Simulation summary

When ScZr4C3ON (space group #160) is calculated with r2SCAN meta-GGA, the heat of formation is -1.65 eV atom⁻¹.
When Zn4SeS3 (space group P63mc) is calculated with r2SCAN meta-GGA, the density ρ is 4.45 g/cm3, the signed distance to the hull of all other phases (positive above) is 8 meV/atom and the E_coh is 3.10 eV atom⁻¹.
When Al3B5 (space group #166) is calculated with r2SCAN meta-GGA, the heat of formation is -0.03 eV atom⁻¹.
When NaAgIn2Se4 (space group #13) is calculated with perturbation theory (r²SCAN), the ion-clamped dielectric constant passed to AMSET is 8.9.
We ran r²SCAN, Reuss's bound at 300 K on NaBa3Nd3Si6O20 (space group #40) and found that its B_R (300 K, r2SCAN) is 88.1 GPa.
When SrZnTaN3 (space group #9) is calculated with DD-RSH-CAM with spin-orbit coupling, the calculated E_g^dir − E_g (DD-RSH-CAM) is 0.25 eV.
We ran r2SCAN meta-GGA on ZnBe2Te3 (space group #36) and found that its fully quasi-harmonic mean linear thermal expansivity at T = 300 K computed with r2SCAN is 9.3 10⁻⁶/K and its r²SCAN fraction of the positive part of CTE(300 K) compensated by modes with γ_i < 0 is 2 %.
When praseodymium orthotantalate (space group #15) is calculated with HSE06 hybrid DFT (remark: 4f levels left out), the calculated direct band gap is 5.86 eV.
When Sn4SiTe5 (space group #1) is calculated with r²SCAN+rVV10, the bulk elastic modulus is 34 GPa.
When MgCdP4 (space group #7) is calculated with HSE06 hybrid DFT, the calculated direct band gap is 2.40 eV.
We ran r2SCAN meta-GGA on a Nb19Ge5(20-21) slab (space group #147) and found that its surface formation energy is 2.30 J m-2.
When NbSI3 (space group C2) is calculated with r²SCAN+D4, the density ρ is 4.58 g/cm3.